Simulation summary

Task: estimate the DFT (PBEsol) result for Ti2PtPdGa2 in P-6m2, no. 187 (pressure: 16 GPa).
Answer: relative volume variation -7.852 %